DFT results

| Compound | Symmetry | Case | Method | Remark | Result |
|---|---|---|---|---|---|
| diamond cubic silicon | Fd-3m, No. 227 | nearest-neighbor Se_Si–N_Si pair, charge 0, C3v symmetry, local vibrational mode: the only one, 2-fold degenerate | r2SCAN meta-GGA | - | KE(defect N)/KE(mode) 0.78; squared amplitude of the normalized mass-weighted eigenvector on a Si atom 1.83 Å from the defect N, largest of 3 such values 0.07; fraction of the mode's kinetic energy on a Si atom 1.83 Å from the defect's N atom (2nd largest fraction among 3 such atoms) 0.07; kinetic energy fraction of the mode localised on the 3rd largest contributor of the 3 Si neighbours at 1.83 Å from the defect N 0.07 |
| α-quartz silicon dioxide | - | nearest-neighbor Mg_Si–B_Si pair, charge 0, C1 symmetry, local vibrational mode: the 3rd highest of 4, in a phonon gap | r2SCAN meta-GGA | may lie within the host's longitudinal optical band | mode kinetic energy fraction on O at 1.38 Å from the defect's B 0.26; fraction of the mode's kinetic energy on a nearby Si atom (larger contribution of 2 such atoms) 0.22; KE(defect B)/KE(mode) 0.16; fractional contribution to the mode's kinetic energy from the larger contributor of 2 oxygen atoms 1.36 Å from the defect's boron 0.13; mode kinetic energy fraction on the smaller contributor of 2 nearby Si atoms 0.13; kinetic energy distribution (KED) fraction for the more weakly contributing of 2 O atoms located 1.36 Å from the defect B 0.03 |
| 4H-SiC | P63mc | Sc on Si's site next to interstitial C, 4H polytype, charge -2, Cs symmetry, local vibrational mode: the 2nd highest of 3, mainly a stretch of Si-C | r2SCAN meta-GGA | - | KE(defect C)/KE(mode) 0.38; fractional contribution to the mode kinetic energy from one C neighbor 1.38 Å from the defect's C 0.38; fraction of the mode's kinetic energy on a nearby Si atom 0.09; fractional contribution to the mode kinetic energy from a Si neighbour 1.73 Å away from the C of the defect 0.09; inclination to the c axis of the motion of the carbon atom in the defect 60 deg |
| monoclinic hafnium dioxide | - | nearest-neighbor H_i–V_Hf pair, charge -3, C1 symmetry, local vibrational mode: the 2nd highest of 2, a bend or wag of H across its bond to O | r2SCAN meta-GGA | - | KE(defect H)/KE(mode) 0.91; mode kinetic energy fraction on O at 0.99 Å from the defect's H 0.06 |
| wurtzite gallium(III) nitride | P6_3mc, No. 186 | nearest-neighbor F_N–B_Ga pair, charge +2, Cs symmetry, local vibrational mode: the 2nd highest of 9 | r2SCAN meta-GGA | - | KE(defect B)/KE(mode) 0.67; fractional contribution to the mode's kinetic energy from the larger contributor of 2 nitrogen atoms 1.53 Å from the defect's boron 0.12; kinetic energy distribution (KED) fraction for the more weakly contributing of 2 N atoms located 1.53 Å from the defect B 0.09; mode kinetic energy fraction on N at 1.52 Å from the defect's B 0.06; inclination to the c axis of the motion of the boron atom in the defect 20 deg |
| α-Al2O3 | R-3c | C on O's site next to interstitial H, charge +1, C1 symmetry, local vibrational mode: the 2nd highest of 3, a bend or wag of H across its bond to C | r2SCAN meta-GGA | - | KE(defect H)/KE(mode) 0.93; mode kinetic energy fraction on Al at 1.89 Å from the defect's H 0.02; mode kinetic energy fraction on Al at 1.90 Å from the defect's H 0.02; inclination to the c axis of the motion of the hydrogen atom in the defect 57 deg |
| β-Si3N4 | P63/m | C on Si's site next to Ti on Si's site, charge 0, Cs symmetry, local vibrational mode: the 2nd highest of 2, mostly of atoms other than the defect's C, in a phonon gap | r2SCAN meta-GGA | may lie within the host's longitudinal optical band | mode kinetic energy fraction on N at 1.55 Å from the defect's C 0.23; mode kinetic energy fraction on N at 1.56 Å from the defect's C 0.17; mode kinetic energy fraction on N at 1.47 Å from the defect's C 0.07; mode kinetic energy fraction on N at 1.52 Å from the defect's C 0.07; fraction of the mode's kinetic energy on a nearby Si atom 0.07; KE(defect C)/KE(mode) 0.03 |
| β-gallia | C2/m, No. 12 | nearest-neighbor S_O–Be_Ga pair, charge +3, at a 6-fold site of Ga and a 4-fold site of O, C1 but nearly Cs symmetry, local vibrational mode: the 3rd highest of 3 | r2SCAN meta-GGA | the structure may be metastable in r2SCAN; may lie within the host's longitudinal optical band | KE(defect Be)/KE(mode) 0.48; mode kinetic energy fraction on O at 1.58 Å from the defect's Be 0.28; fractional contribution to the mode's kinetic energy from the larger contributor of 2 oxygen atoms 1.58 Å from the defect's sulfur 0.05; KE(defect S)/KE(mode) 0.03; kinetic energy distribution (KED) fraction for the more weakly contributing of 2 O atoms located 1.58 Å from the defect S 0.02 |
| InGaZnO4 | P2/m | Al on Ga's site next to interstitial H, Ga and Zn ordered in rows, charge +1, C1 but nearly Cs symmetry, local vibrational mode: the 4th highest of 4, a bend or wag of H across its bond to O | r2SCAN meta-GGA | may lie within the host's longitudinal optical band | KE(defect H)/KE(mode) 0.59; mode kinetic energy fraction on O at 1.80 Å from the defect's Al 0.05; mode kinetic energy fraction on O at 0.97 Å from the defect's H 0.03; fraction of the mode's kinetic energy on a nearby O atom 0.02 |